DFT results

We ran DD-PBE0 on HSE06 geometries on an O vacancy defect next to W replacing Hf in m-HfO2 (charge state -2, S = 1, O site with 3 Hf neighbors at 2.08 Å on average, approximate C1 symmetry) (remark: the ground state is unsure) and found that its net spin on all the Hf atoms is 0.25 electrons, its net spin on all the O atoms is 0.47 electrons and its net spin on all the W atoms is 1.28 electrons.
When the band of the O-H stretch of weakly hydrogen-bonded OH bonded to Hf and Si (one mode per cell) at the reacting site after the step O-HfBr3* + NH3 → O-HfBr2(NH2)* + HBr (earlier: HfBr4 binds at O-H and loses Br as HBr) on OH-terminated α-cristobalite SiO2(101) with 4.9 single Si-OH groups per nm² (supercell cross-section 1.6 nm²) is calculated with rev-vdW-DF2 (remark: not checked against measurements; the product may have lower forms), the infrared intensity (per cell, field normal to the surface) is 14 km/mol.
When a surface Ir atom (bonded to O and 9 Ir, and to N of the adsorbate; 1.1 Å below the adsorbate-free surface's top heavy atom; one of 2 alike) beside intact adsorbed NH on Ir(111), with a quarter layer of O in fcc hollows (2×2) (coverage 0.98 per nm²) is calculated with r2SCAN ΔSCF on r2SCAN+rVV10 geometries, the core-level Ir 4f7/2 binding energy (from the Fermi level, calibrated to one measured line) is 61.03 eV, the core-level Ir 4f7/2 binding-energy shift (relative to the substrate's own line) is 0.22 eV, the initial-state part of the Ir 4f7/2 shift (relative to the substrate's own line) is 0.13 eV and the final-state (screening) part of the Ir 4f7/2 shift (relative to the substrate's own line) is 0.09 eV.
We ran DFT (r2SCAN) on brittle cleavage along a (0001) sheet of Ga solutes occupying Ru lattice sites in Ru in No. 194 (3.95 Ga atoms/nm² (1 per 4 primitive surface cells), charge-neutral supercell, cleaved between atomic layers 2.13 Å apart) (remark: r2SCAN probably overstates the clean faces' magnetism) and found that its rigid separation energy (at a rigid opening of 2.2 Å) is 4.586 J/m² and its rigid separation energy (rigidly separated, far apart) is 5.013 J/m².
When an O atom (of a hydroxyl; neighbours Zn at 2.05 Å (which has 5 O), In at 2.26 Å (6 O), In at 2.27 Å (6 O); H at 0.968 Å; 0.97 Å from the defect) at interstitial H (charge +1; as a hydroxyl; nearest metals Zn at 2.5 Å, In at 2.7 Å, In at 2.8 Å, In at 2.8 Å and In at 3.4 Å) in non-crystalline In–Ga–Zn oxide with [In]:[Ga]:[Zn] = 10:1:1 is calculated with HSE06 on r2SCAN geometries (remark: such values missed their lab check; a learned potential made the glass), the quadrupole coupling C_Q of ¹⁷O is -6.71 MHz and the field-gradient asymmetry η is 0.24.
When the Si2Cl6* → SiCl2SiCl3* + Cl* step on CoSi2(111) with Si termination and 3.4 Cp per nm² preadsorbed (cell cross-section 1.49 nm^2) is calculated with harmonic transition-state theory on optB88-vdW//rev-vdW-DF2 (remark: the same calculation in rev-vdW-DF2 missed its lab check on clean surfaces' barriers; the surface itself rearranges; the search may have missed a lower arrangement of the layer; the barrier may be too low, as DFT didn't follow the whole path; may be too fast, as any rise to the separated fragments isn't counted), the log10 of the forward rate constant in s⁻¹ (200 °C) is -0.2, the log10 of the forward rate constant in s⁻¹ (300 °C) is 2.2, the log10 of the forward rate constant in s⁻¹ (400 °C) is 3.8 and the log10 of the reaction probability per collision from the gas (300 °C, if the layer doesn't block it) is -8.5.
We ran TASK on a single Si vacancy in the near-interface region of Si4O5N2 on (001)-oriented Si (2.1 Å on the Si side of interface 1, site bonded to 4 Si atoms) (remark: one site in one model; shallow levels aren't counted; a nearby site is lower; a lower state of another sort isn't counted; a broken-symmetry spin state) and found that its stable charge with the Fermi level at the VBM of Si is 1 e and its stable charge with the Fermi level at the CBM of Si is -1 e.
We ran harmonic transition-state theory on RPBE//rev-vdW-DF2 on the reaction HF* → F* + H* on Si-terminated Mo3Si(110) precovered with 8.9 F per nm² (1.35 nm² cell) (remark: the surface itself rearranges; any barrier to entering the layer is left out) and found that its log10 of the reaction probability per collision from the gas (300 °C, if the layer doesn't block it) is -7.0.